{"formula": "CaGa8Ni4", "sg": "No. 12", "case": "cadmium-on-gallium substitution (site 3 of 4), 1 in 16", "xc": "r²SCAN", "density of states within about 0.4 eV of the Fermi level [states/eV per atom]": 0.360}
{"formula": "Al8CuPtRh2", "sg": "No. 21", "case": "cobalt-on-copper substitution, 1 in 4", "xc": "GGA-PBEsol", "density of states within about 0.4 eV of the Fermi level [states/eV per atom]": 0.420}
{"formula": "full-Heusler HfNi2Sn", "sg": "Fm-3m", "case": "Ta substituting for Hf, 1 in 8", "xc": "r2SCAN+SOC", "density of states within about 0.4 eV of the Fermi level [states/eV per atom]": 0.467}
{"formula": "Ti3VSi8", "sg": "C2", "case": "Bi substituting for Si (site 5 of 6), 1 in 24", "xc": "HSE", "density of states within about 0.4 eV of the Fermi level [states/eV per atom]": 0.305}
{"formula": "C4NbTa4Ti3", "sg": "No. 156", "xc": "HSE", "density of states within about 0.4 eV of the Fermi level [states/eV per atom]": 0.444}
{"formula": "TaW3S2Se6", "sg": "P-6m2", "case": "neutral S interstitial, 48-atom cell", "xc": "DFT-LDA", "density of states within about 0.4 eV of the Fermi level [states/eV per atom]": 0.199}
{"formula": "CRu2YZn2", "sg": "No. 123", "case": "nitrogen-on-carbon substitution, 1 in 4", "xc": "GGA-PBEsol", "density of states within about 0.4 eV of the Fermi level [states/eV per atom]": 0.440}
{"formula": "AgCoCu4", "sg": "No. 99", "case": "neutral cobalt vacancy, 54-atom cell", "xc": "r²SCAN", "density of states within about 0.4 eV of the Fermi level [states/eV per atom]": 0.416, "spin polarisation near the Fermi level [%]": -28.60, "net spin moment of the cell [μB]": 13.85, "largest spin moment on one atom [μB]": 1.913}
{"formula": "C2Hf5Ta", "sg": "No. 156", "xc": "r2SCAN+SOC", "density of states within about 0.4 eV of the Fermi level [states/eV per atom]": 0.705}
{"formula": "Ir2NpSi2", "sg": "No. 129", "xc": "PBEsol+SOC", "remark": "not the ground state", "density of states within about 0.4 eV of the Fermi level [states/eV per atom]": 1.380, "largest spin moment on one atom [μB]": 2.861, "largest orbital moment on one atom, in size [μB]": 3.197}
{"formula": "In4NP2As", "sg": "Pmm2", "case": "S substituting for N, 1 in 4", "xc": "SG4", "density of states within about 0.4 eV of the Fermi level [states/eV per atom]": 0.117}
{"formula": "orthorhombic CoLa2O4", "case": "neutral oxygen vacancy (6-fold site), 28-atom cell", "xc": "HSE", "density of states within about 0.4 eV of the Fermi level [states/eV per atom]": 0.000, "net spin moment of the cell [μB]": 10, "largest spin moment on one atom [μB]": 2.617}
{"formula": "AlIn2", "sg": "No. 15", "case": "gallium-on-aluminum substitution, 1 in 8", "xc": "HSE", "density of states within about 0.4 eV of the Fermi level [states/eV per atom]": 0.363}
{"formula": "GeHf3Nb3Si2", "sg": "No. 189", "xc": "r²SCAN", "density of states within about 0.4 eV of the Fermi level [states/eV per atom]": 0.527}
{"formula": "CsHf2KTe4", "sg": "No. 6", "xc": "DFT-LDA", "density of states within about 0.4 eV of the Fermi level [states/eV per atom]": 0.506}
{"formula": "La2P3Rh4Sc", "sg": "No. 115", "case": "neutral lanthanum self-interstitial, 30-atom cell", "xc": "DFT-LDA", "density of states within about 0.4 eV of the Fermi level [states/eV per atom]": 0.624}